First-principles data

copper vanadium selenide (Cu3VSe4) (No. 215) by r2SCAN → mean Bader effective charge Q_B of Cu 0.39 e, mean Bader effective charge Q_B of V 1.36 e, mean Bader effective charge Q_B of Se -0.63 e
RbTbMo2O8 (No. 164) by r2SCAN (remark: 4f levels left out) → calculated band-gap energy 4.48 eV
SrLaCu2Si2 (P-3m1) by r2SCAN → volume per atom 22.1 Å3/atom
Cr2Ti3Sb(PO4)6 (P1) by r2SCAN+U → energy above the hull (EAH) 91 meV atom⁻¹, mass per unit volume 3.38 g cm⁻³, ΔH_f (incl. SOC) -2.543 eV atom⁻¹
Ca8Rh2Pt (Cm) by r2SCAN → Fermi-level density of states 0.62 per eV per atom
RbGdSiSe4 (No. 4) by r2SCAN+rVV10 → formation energy per atom -1.43 eV atom⁻¹
Ca6Ni2Cu (No. 71) by r2SCAN → real part of the relative permittivity at 633 nm -7.1, absorptive part ε_2 of the complex permittivity for 633 nm light 10
CaReO4 (Pbcn) by r2SCAN → magnetization M 0.17 Bohr magnetons per atom
C28H28CoN2O12 (No. 2) by r2SCAN+rVV10 → energy offset ΔE to the next same-spin valence band 0.10 eV, energy offset to the valence-band maximum of the other spin channel 0.79 eV
YAG (YAG) (No. 230) by r2SCAN → bulk modulus K 187 GPa [measured: bulk modulus 187 GPa (garnet)]
In2SnGeP4 (No. 42) by r2SCAN → calculated band-gap energy 0.00 eV
Ba2LaAg5S6 (No. 12) by r2SCAN → magnitude of the La quadrupole coupling constant 17.9 MHz, highest-frequency La NQR line 3.50 MHz
Hf2ZrCo2Pd2As4 (No. 6) by r2SCAN → mean Bader effective charge Q_B of Hf 1.71 e, mean Bader effective charge Q_B of Zr 1.62 e, mean Bader effective charge Q_B of Co -0.19 e, mean Bader effective charge Q_B of Pd -0.51 e, mean Bader effective charge Q_B of As -0.91 e
Sc4Ru3Ga (R-3m) by r2SCAN → maximum ρλ over the transport axes 15.8 ×10⁻¹⁶ Ω m²
Sc2Sb (P4/nmm) by r2SCAN → Curie temperature 118 K, mean-field transition temperature T_MF 215 K, θ_CW 215 K, magnon energy bandwidth 697 meV
RbTl2NpCl8 (No. 10) by r2SCAN+rVV10 → Np 5f orbital occupancy per atom 3.8, occupied Np 5f band centre relative to E_F -1.04 eV, Cl 3p orbital occupancy per atom 5.3, occupied Cl 3p band centre relative to E_F -2.31 eV
Pd9AuZn2 (No. 123) by r2SCAN → Fermi-level density of states 0.93 per eV per atom
C10H8N2Se (P-1) by r2SCAN+SOC → magnitude of the valence-band spin splitting 0.00 meV, linear spin-splitting coefficient for holes 0.00 eV Å, conduction-band spin splitting 0.00 meV, k-linear conduction-band spin-splitting coefficient 0.00 eV Å
Sr2MgPd4Zn3 (No. 115) by r2SCAN → reflectivity for light of wavelength 450 nm 50 %, reflectivity for light of wavelength 550 nm 66 %, reflectivity for light of wavelength 633 nm 71 %, reflectivity for light of wavelength 650 nm 70 %
KAg4Hg3F12 (No. 204) by r2SCAN → volume per atom 16.3 Å3/atom
MgFe2NbO6 (P1) by r2SCAN+U → magnetization M 0.10 Bohr magnetons per atom
VWB2 (No. 38) by r2SCAN → elastic modulus c11 628 GPa, elastic modulus c12 185 GPa, elastic modulus c13 172 GPa, elastic modulus c22 563 GPa, elastic modulus c23 201 GPa, elastic modulus c33 634 GPa
PtIr5S8 (No. 216) by r2SCAN → mean Pt Bader volume 22.2 Å3, mean Ir Bader volume 16.5 Å3, mean S Bader volume 16.9 Å3
ScTiRu2 (No. 123), 99Ru Mössbauer resonance by r2SCAN → δ_IS (Ru, rel. to Ru metal) -0.04 mm/s, eQV_zz(Ru) 0.03 mm/s, electric field gradient V_zz at Ru 0.44 ×10²¹ V/m², electric field gradient asymmetry η at the ruthenium nucleus 0.00
Hf3N (No. 182) by r2SCAN → volume per atom 17.4 Å3/atom
LiAl(IO3)4 (No. 2) by r2SCAN+rVV10 → hole density-of-states effective mass 6.0 m0, VB effective density of states at 300 K 3.7e+20 cm⁻³, VB1–VB2 splitting 0.07 eV
C12H12Br2CdN2 (C2/c) by r2SCAN+rVV10 → bulk modulus K 17 GPa
TiFe4P2 (No. 136) by r2SCAN → free-carrier plasma energy without interband screening 3.28 eV, smallest eigenvalue of the unscreened plasma frequency tensor 3.16 eV, position of the lowest plasmon resonance 20.17 eV, α_s (opaque sample) 41 %, daylight transmittance of a 10 nm film 23 %, spectral width of the hyperbolic regime 0.00 eV
Sr2AgZn (P21/m) by r2SCAN → daylight transmittance of a 10 nm film 49 %, spectral width of the hyperbolic regime 0.00 eV, mean imaginary part of the interband dielectric function from 800 to 2500 nm 34
ScMgRh2Ga2 (No. 164) by r2SCAN → optical absorption per unit volume of a small spherical particle in water between 400 and 700 nm 16 μm²/μm³, optical absorption per unit volume of a small spherical particle in water between 700 and 1350 nm 5.3 μm²/μm³
RaAc2PtO5 (No. 127) by r2SCAN → in-plane (ab) hole effective mass 5.0 m0, hole effective mass along [001] 1.4 m0
Y2RuSnSi (C2/m) by r2SCAN → electric field gradient V_zz at Si -3.50 ×10²¹ V/m², electric field gradient asymmetry η at the silicon nucleus 0.79